First-principles data

* In-Ga-Zn oxide (amorphous, 1:3:6 metal atomic ratio), O atom (bonded to 1 In, 1 Ga and 2 Zn; 2.79 Å from the defect) at interstitial H (charge -1; as H on metal; nearest metals Zn at 1.7 Å, Zn at 1.9 Å, Zn at 2.0 Å, Zn at 3.1 Å and Zn at 3.4 Å): DFT-r2SCAN (remark: not checked against measurements; a learned potential made the glass; usually not the lowest form at this charge; includes a lasting rearrangement of the glass; without the cell's charged background, about 0.2 eV higher per unit of positive charge; with the core hole its sign may differ) initial-state O 1s core-level binding energy shift relative to the O average in the defect-free film 0.01 eV, initial-state O 1s core-level shift (CLS) from the same atom's binding energy in the pristine structure -0.15 eV
* aqueous half-reaction [Ru(NH3)5(H2O)2]⁴⁺ + e⁻ ⇌ [Ru(NH3)5(H2O)]³⁺ + H2O: ωB97M-V/SMD//B3LYP-D4 with no outer waters and a literature proton hydration energy (remark: this method missed its lab check; the method's mean absolute error on like measurements is 0.49 V) standard potential E° vs. SHE 2.85 V
* MgZnO2 (Pmc21) with Sb on 12.5% of the Mg sites (2.6×10²¹ cm⁻³), ordered alloy, periodic array of neutral dopants, at the undoped r2SCAN lattice, site symmetry m, no spin-orbit coupling: LAK on r2SCAN geometries (remark: not checked against measurements; the host is distorted throughout the cell; another form is close in energy, and other methods may prefer it) ΔE on doping, lowest split VBM level (minority spin) -0.219 eV, share of the valence-band-edge spectral weight in its lowest-energy split component (minority spin) 17 %, energy shift on doping of the second-lowest component of the split valence band maximum in the minority-spin channel 0.035 eV, spectral weight of the 2nd-lowest sublevel of the split VB edge for minority spin 61 %
* hydrogen-terminated germanium (110) with one Ge-H bond per top-layer atom, etch step Cl2(g) → Cl (on a further Ge) + Cl (on the site's own Ge and its neighbour Ge), with the surface's Ge-Ge and Ge-Ge (the named bond) parted (the first reaction of Cl2 near the Ge-Ge chain bond of (*Ge)(*GeH)2GeCl), cell area 1.36 nm²: r2SCAN+rVV10 Δμ$_{⊥}$ per cell (initial surface → TS, outward positive) -0.64 e Å, Hirshfeld charge at the saddle point on the Ge atom taking part in the reaction 0.15 e, Δμ$_{z}$ per cell (surface with adsorbed products − initial surface, z pointing out of the surface) -0.25 e Å
* (100) surface of molybdenum, initially bare, with 20.2 chlorine atoms added per square nanometer, recoil ejection of Cl from the surface, Cl knocked outward at 0° to the surface normal, starting 2.27 Å below the highest atom, 1 Cl-Mo bond to the substrate, 0.79 nm² supercell at 0 K: DFT-r2SCAN (remark: this method missed its lab check on differences between elements' cohesive energies) energy required to fully detach neutral Cl without re-optimisation of any atomic positions 3.70 eV
* alpha-Al2O3 in R-3c, La on Al's site next to Zn on Al's site, charge -1, atom: Al with 6 O at 1.84 to 1.98 Å, 2.8 Å from the defect: r2SCAN ΔSCF (remark: such values missed their lab check, which had only other elements) E$_{B}$(Al 2p) − E$_{B}$(Al 2p, perfect crystal) -0.67 eV, initial-state contribution to the Al 2p core-level shift relative to the perfect crystal -0.64 eV, core-hole screening component of the aluminum 2p XPS chemical shift vs. the defect-free crystal -0.03 eV
* Mg3CdTe4 in P-43m, interstitial Ar, an ordered alloy: DD-RSH-CAM (remark: a lower state may be missing; this method missed its lab check) only stable charge state 0.00 e
* threefold-coordinated Si with back bonds to one Ge, one O and one Si near the interface of HfO$_{2}$/SiO$_{2}$ on Si-strained Si$_{0.75}$Ge$_{0.25}$(001), 0.6 Å into the Si0.75Ge0.25 from interface 1, the upper (001) face of Si0.75Ge0.25 against SiO2, total charge +1, reaction: Si-H → H in one of that atom's back bonds: DFT-r2SCAN (remark: one path at one site in one model; the same calculation in HSE06 missed its lab check) E$_{TS}$ relative to neutral passivated site + hole at Si$_{0.75}$Ge$_{0.25}$ VBM 2.19 eV
* single Sr atom on suspended single-layer 1T-PtS$_{2}$ with one V_S in the top face, landing site for approach from below: r2SCAN+rVV10 Bader charge of Sr 1.55 e, m$_{Hirshfeld}$(Sr) 0.00 μ_B, spin moment of the whole cell (N↑ − N↓) 0.0 μ_B, d$_{min}$(Sr–S) 2.75 angstrom, d$_{min}$(Sr–Pt) 3.06 angstrom
* HZO in Cmmm, Au interstitial, growth conditions chosen to minimise the dopant's formation energy, Au chemical potential 0 eV referenced to the element: r2SCAN with HSE06 band edges (remark: a lower state may be missing; not checked against measurements) E$_{form}$ at the VBM (q = +3) -1.49 eV, E$_{form}$ at the VBM (q = +2) 0.33 eV, E$_{form}$ at the VBM (q = +1) 2.06 eV, E$_{form}$ at the VBM (q = 0) 6.09 eV, E$_{form}$ at the VBM (q = -1) 9.28 eV, defect formation energy E^f for a mid-gap Fermi level 4.71 eV
* RuAl in Pm-3m, dissolved V, rich limits set by the pure elements or spontaneous vacancies, ignoring other compounds: PBEsol on r2SCAN geometries (remark: the same calculation in r2SCAN missed its lab check; this route is in doubt) equilibrium activation energy Q for diffusion via Ru vacancies in the Ru-rich limit, measured from its lowest-energy site 5.46 eV, equilibrium activation energy for diffusion by the Al vacancy mechanism, relative to its most stable site (Ru-rich limit) 6.15 eV, equilibrium activation energy for diffusion by the Ru vacancy mechanism, relative to its most stable site (Al-rich limit) 2.17 eV, equilibrium activation energy Q for diffusion via Al vacancies in the Al-rich limit, measured from its lowest-energy site 7.87 eV
* wurtzite gallium nitride, Mn-on-Ga substitution next to an O-on-N substitution, charge +1, spin 2, about Cs symmetry, nucleus: N with 1 Mn at 1.93 Å and 3 Ga at 1.97 to 1.98 Å, 1.93 Å from the atom with the most spin: r2SCAN on HSE06 geometries (remark: in a test radical the isotropic part was over 25% off the all-electron value) a$_{iso}$(¹⁴N) -2.00 MHz, dipolar hyperfine coupling T of ¹⁴N (A∥ = A$_{iso}$ + 2T) -1.43 MHz